- TaYSr2O6 [Amm2]: DFT-PBE (remark: doubtful) CBM effective mass 2.93 mₑ
- ZnHg3S3Se [Pm]: DFT-r2SCAN (remark: doubtful: the gap is so narrow that the bands may be inverted) CBM effective mass 0.04 mₑ
- Bi2S3, freestanding sheet, +2% in-plane biaxial strain: DFT (LDA) CBM effective mass 0.14 mₑ
- AlGaLuN3 [Imm2]: DFT-PBE CBM effective mass 0.19 mₑ
- HfGeSi4N8 [R3m]: GFN1-xTB (tight binding) CBM effective mass 1.31 mₑ
- Hf3TiO8 [I-42m]: vdW-DF-cx CBM effective mass 2.92 mₑ
- YLa5O9 [R3]: DFT (LDA) CBM effective mass 1.20 mₑ
- GaTe, freestanding sheet: DFT-r2SCAN CBM effective mass 0.27 mₑ